| Crystal | Symmetry | System | Method | Result |
|---|---|---|---|---|
| MgInAl | I4mm | - | r2SCAN | density of states within about 0.4 eV of the Fermi energy 0.423 states/eV per atom |
| AgNiTe₂ | R3̄m | neutral Niᵢ, 28-site supercell | r2SCAN | density of states within about 0.4 eV of the Fermi energy 0.547 states/eV per atom |
| AgCu₃In | P1̄ | neutral V_In, 30-site supercell | rev-vdW-DF2 | density of states within about 0.4 eV of the Fermi energy 0.324 states/eV per atom |
| TiNbMo₆ | P4/mmm | - | HSE06 | density of states within about 0.4 eV of the Fermi energy 0.533 states/eV per atom |
| Nb2W2S5Se3 | Pm | Cl substituting for S (site 2 of 5), 1 in 10 | GFN1-xTB (tight binding) | density of states within about 0.4 eV of the Fermi energy 0.714 states/eV per atom |
| Sc₃SiC | Pm3̄m | - | PBEsol | density of states within about 0.4 eV of the Fermi energy 0.421 states/eV per atom; isotropic shear modulus μ (Hill approximation) 93.00 GPa; Hill Young's modulus EH 220.1 GPa; C11 273.3 GPa; C12 37.03 GPa; C44 79.20 GPa |
| MgHfRh4Zn2 | P4/mmm | neutral Zn vacancy (site 2 of 2), 32-atom cell | LDA | density of states within about 0.4 eV of the Fermi energy 0.491 states/eV per atom |
| LuB₂C | Pbam | neutral V_Lu, 32-site supercell | WC | density of states within about 0.4 eV of the Fermi energy 0.182 states/eV per atom |
| Pd₂Ni₂AgIn₅ | P3m1 | neutral V_In (site 4 of 5), 30-site supercell | r2SCAN | density of states within about 0.4 eV of the Fermi energy 0.435 states/eV per atom |
| La₂PdAgSb₄ | P4̄m2 | Au_Pd, 1 in every 4 substituted | PBEsol | density of states within about 0.4 eV of the Fermi energy 0.487 states/eV per atom |
| Ti₂Rh | Cmcm | neutral V_Ti (next to 4 Rh and 10 Ti), 36-site supercell | PBEsol | density of states within about 0.4 eV of the Fermi energy 0.956 states/eV per atom |
| Mn2Ni3Ge | R-3m | neutral O interstitial, 24-atom cell | PBEsol | density of states within about 0.4 eV of the Fermi energy 0.707 states/eV per atom; spin polarisation of the electronic states near the Fermi level -17.84 %; total spin magnetic moment of the cell 31.63 μ_B; maximum site-projected spin moment 3.579 μ_B |